MS1 gives a lead-for-ruthenium substitution in B2 RuAl (1/16 substitution) a DOS within ~0.4 eV of E$_F$ of 0.588 states/eV per atom.

r2SCAN predicts that a neutral Y-on-Sc antisite (next to 12 Sc) in YSc4 (I4/mmm) (25-atom cell, Y-rich) has an energy of formation of 0.17 eV.

HSE06 gives a neutral F vacancy (5-fold site) in Cs2AgF5 (P4/mmm) (32-atom cell) a computed maximum gap around the Fermi energy of 2.582 eV, a computed energy separation between the highest filled and lowest empty states of 1.492 eV, a total magnetic moment per cell of 1 μB and a largest local spin magnetic moment μ$_{spin}$ of 0.594 μB.

r2SCAN predicts that Cu$_2$ZnSiS$_2$Te$_2$ (Fmm2) has a unit-cell parameter a of 7.856 angstrom, a cell length b of 8.050 angstrom and a lattice constant c of 11.15 angstrom.

r2SCAN gives ZrAlNb2C3 (Cm) a DOS within ~0.4 eV of E$_F$ of 0.337 states/eV per atom, a G$_{VRH}$ of 106.5 GPa, a VRH-averaged elastic modulus E of 269.7 GPa, a ΔE$_{mix}$ vs. C2/m Zr$_2$Nb$_2$C$_3$ and C2/m Al$_2$Nb$_2$C$_3$ of 46.06 meV atom⁻¹, a polycrystalline Poisson's ratio ν (Hill average) of 0.266 and a polycrystalline P-wave velocity of 7.297 km s⁻¹.

r²SCAN+D3(BJ)-ATM gives SrPO3F (P21/c) a volume of 13.5 Å^3/atom.

TASK predicts that a niobium-for-indium substitution (site 1 of 2) in InVO$_4$-I (25% Nb doping) has a total magnetic moment per cell of 2 μB and a largest local spin magnetic moment μ$_{spin}$ of 0.970 μB.

PBEsol predicts that ZrCoNiZn (F-43m) has a DOS within ~0.2 eV of E$_F$ of 0.828 states/eV per atom, an average band velocity magnitude at E$_F$ of 3.164 10⁵ m/s, a C11 of 166.8 GPa, a C12 of 172.2 GPa and a C44 of 74.13 GPa.

OFR2 gives Cd substituting for Ag in Zr5AgSn3 (P63/mcm) (1 in 4) a DOS within ~0.4 eV of E$_F$ of 0.752 states/eV per atom.

r²SCAN+SOC predicts that Mg$_4$PtSi$_2$(11$\bar{2}$0) (R$\bar{3}$m) (4.4-Å-thick slab) (remark: doubtful: it includes the strain energy of another functional's geometry) has a surface energy per unit area of 0.91 J m-2.

HSE06 predicts that the (010) surface of Y3RhNi (P21/m) (7.9 Å film) (remark: doubtful: it includes the strain energy of another functional's geometry) has a surface energy per unit area of 1.14 J m-2.

PBEsol predicts that HfTiAuCu(110) (P4mm) (9.3-Å-thick slab) has a surface energy per unit area of 1.84 J m-2.

PBEsol predicts that In$_5$N$_2$As$_2$Sb(11$\bar{2}$0) (R3m) (4.0-Å-thick slab) has a computed min. direct gap of 1.285 eV.

r2SCAN predicts that ordered TiTa$_{0.5}$Nb$_{0.5}$C (P3m1) has a ΔE$_f$ of -0.70 eV/atom.

PET-OMat-S (machine-learned potential) gives AgCu6 (Immm) a lowest zone-center optical phonon frequency (negative if imaginary) of 65.87 cm-1.

PBEsol gives Mg$_3$Au$_2$In$_2$Ge$_2$ (Cm) a theoretical density of 7.476 g/cc, an average nearest-neighbour interatomic distance of 2.674 angstrom, a unit-cell parameter a of 11.65 angstrom, a cell length b of 4.123 angstrom, a lattice constant c of 8.739 angstrom and a β angle of the conventional unit cell of 117.1 degrees.

r2SCAN predicts that a neutral arsenic vacancy defect (site 3 of 4) in ordered Ga$_{0.875}$Al$_{0.125}$P$_{0.5}$As$_{0.5}$ (R3m) (48-atom host supercell) (remark: doubtful) has a computed maximum gap around the Fermi energy of 0.364 eV.

r2SCAN predicts that Rb$_2$TeBr$_3$ClI$_2$ (Cm) has a ΔE$_f$ of -1.25 eV/atom.

MS0 gives Sc3MgO (Pm-3m) a DOS within ~0.4 eV of E$_F$ of 0.615 states/eV per atom.

PBEsol gives Cu substituting for Ca in titanite-type CaGe2O5 (C2/c) (1 in 4) a unit-cell parameter a of 6.443 angstrom, a cell length b of 8.732 angstrom, a lattice constant c of 6.936 angstrom, an average bond length at the dopant site (7 nearest neighbors) of 2.349 angstrom and a volumetric strain based on volume per atom of -2.366 %.

r²SCAN+D3(BJ) gives In substituting for Cu in Ti4Cu2O (Fd-3m) (1 in 8) a DOS within ~0.4 eV of E$_F$ of 0.675 states/eV per atom, a spin polarization near E$_F$ of -17.67 %, a total magnetic moment per cell of 6.368 μB and a largest local spin magnetic moment μ$_{spin}$ of 0.481 μB.

r2SCAN predicts that a chlorine-for-tellurium substitution in WC-type ZrTe (1/18 substitution) has a DOS within ~0.4 eV of E$_F$ of 0.348 states/eV per atom.

MS1 gives Pb substituting for Sn in ZnGa2SnN4 (Pmm2) (1 in 4) (remark: doubtful: it includes the strain energy of another functional's geometry) a substitutional energy of 1.88 eV.

r2SCAN gives a neutral interstitial krypton atom in FrSrF$_3$ (Pm$\bar{3}$m) (35-atom host supercell) a computed maximum gap around the Fermi energy of 6.604 eV and a computed energy separation between the highest filled and lowest empty states of 6.604 eV.